Calculated properties

[LDA] In [Im-3m], (001) surface, 11.2 Å film (remark: doubtful: it includes the strain energy of another functional's geometry): surface energy = 0.6 J/m² [measured: In (I4/mmm): mean surface energy 0.63 J/m² (generally measured just below melting point)]
[HSE06] CdHgSTe [P3m1], (11-20) surface, 8.7 Å film: theoretical smallest direct gap = 1.995 eV
[PET-OMat-S+D3(BJ) (machine-learned potential)] Mg3CdS4 [R3m], Cu substituting for Cd, under -1.5% of biaxial strain in the (111) plane, 1 in 4: substitution energy = 1.5 eV
[PBEsol] In3PAsSb, slab cut parallel to the (100) plane, t_film ≈ 9 Å, surface ∥ parent {100}_tet, Bi replacing the outermost As: ionization potential = 4.2 eV
[r²SCAN] ordered PbS0.8Se0.2(110) [I4/mmm, #139], t_film = 8.8 Å: ionization potential = 4.4 eV
[PBEsol] Rb4ClF3 [Pm-3m, #221]: mean electronic relative permittivity = 2.179, long-wavelength refractive index (mean over directions) = 1.476, birefringence (extraordinary less ordinary index) = 0.000
[PBE+D3(BJ)] TaMoS4 [P-6m2, #187], Cl_S defect (next to 3 Mo), 6.25% Cl doping: lattice constant a = 3.228 Å, lattice constant c = 11.89 Å, mean distance from the doped site to its 3 nearest neighbours = 2.481 Å, change in volume per atom = -0.869 %
[PBE] ordered Si0.5Sn0.5 [I-4m2, #119]: density of states within about 0.4 eV of the Fermi level = 0.119 states/eV per atom
[PBE] ordered Mg0.4Zn0.6S0.8Se0.2 [Cm, #8], neutral Se_S defect (site 2 of 4), 30 atoms per supercell, pure elements as reference (remark: doubtful: it includes the strain energy of another functional's geometry): formation energy = 0.4 eV
[MACE-MPA-0 (machine-learned potential)] bcc Fe [Im-3m, #229], Nb_Fe defect, sublattice concentration 1/32: substitution energy = -0.1 eV
[revPBE] SnSi5C6 [P3m1, #156]: theoretical widest gap near the Fermi level = 0.706 eV, theoretical gap between filled and empty levels = 0.706 eV
[WC] TiVGe2Si2 [F222, #22]: density of states within about 0.4 eV of the Fermi level = 0.384 states/eV per atom
[PBE] MoTe2, neutral Va_Te defect in a sheet, Te-rich limit, 36-atom supercell: formation energy = 2.4 eV
[PBE] KInSn [F-43m, #216], neutral K_In defect, 24-atom host supercell: density of states within about 0.4 eV of the Fermi level = 0.369 states/eV per atom
[rev-vdW-DF2] TiH [Fm-3m], neutral Ti vacancy, 54-atom cell, H-rich (remark: doubtful: it includes the strain energy of another functional's geometry): formation energy = 0.9 eV
[r²SCAN] BiSb3S3Te3, two-dimensional crystal (remark: doubtful): electron affinity = 4.6 eV
[PBE] Sn3Ge2Si [P3m1, #156], As_Sn defect (next to 3 Ge and 1 Sn), sublattice concentration 1/12: density of states within about 0.4 eV of the Fermi level = 0.139 states/eV per atom
[PBE] Bi-I(11-20), t_film = 9.2 Å (remark: doubtful): density of states within about 0.2 eV of the Fermi level = 0.249 states/eV per atom
[r²SCAN+SOC] ZrNb2(010) [Fmmm, #69], t_film = 9.9 Å: work function = 4.4 eV
[PBEsol] Hf2NbTi2C5(010) [Imm2, #44], t_film = 4.5 Å: mean distance to the nearest neighbour = 2.139 Å, distance between the film's outermost nuclei = 2.332 Å, shortest distance between two atoms = 2.062 Å
[r²SCAN] AuInSn(0001) [R-3m, #166], t_film = 22.9 Å: work function = 4.3 eV
[PBEsol] ordered Ge0.125Si0.875 [R3, #146], As_Ge defect, sublattice concentration 1/4: density of states within about 0.4 eV of the Fermi level = 0.196 states/eV per atom
[PBE+D3(BJ)] NbMoS4 [P-3m1, #164] (remark: doubtful): density of states within about 0.4 eV of the Fermi level = 0.352 states/eV per atom
[PBEsol] Na4Ag3AuTe2Se2 [Fmm2, #42]: formation energy = -0.5 eV per atom
[PBE] rock-salt KCl(001) [Fm-3m, #225], t_film = 6.2 Å (remark: doubtful: it includes the strain energy of another functional's geometry): surface energy = 0.1 J/m² [measured: surface energy 0.11 J/m² (single crystal, (001) face, 298 K, in air, cleavage)]
[PBE+D3(BJ)] SbTaSe4 [Cm], sheet, 2 layers: mean distance to the nearest neighbour = 2.618 Å, height between the outermost atoms = 9.633 Å, mean spacing of the layers = 6.198 Å
[PBE] GaAl2NAs2 [Imm2, #44]: lattice constant a = 3.792 Å, lattice constant b = 11.35 Å, lattice constant c = 5.219 Å
[PW91] fluorite-type PtAl2(110), t_film = 10.5 Å: work function = 4.5 eV
[PBE0@PBE] ordered BeZn0.5Cd0.5Se1.5Te0.5 [Pmm2, #25]: theoretical band gap = 2.5 eV
[r²SCAN] ordered Si0.5Sn0.25Ge0.25 [Pmm2, #25], Sb_Si defect (next to 4 Sn), sublattice concentration 1/12: lattice constant a = 4.108 Å, lattice constant b = 12.62 Å, lattice constant c = 5.725 Å, mean distance from the doped site to its 4 nearest neighbours = 2.803 Å, change in volume per atom = 2.464 %
[PBE0] Al6P5As [Pm]: theoretical widest gap near the Fermi level = 2.789 eV, theoretical gap between filled and empty levels = 2.789 eV
[r²SCAN] ordered Hf0.5Ti0.5Si(010) [P2_1/m, #11], t_film = 3.7 Å: work function = 4.2 eV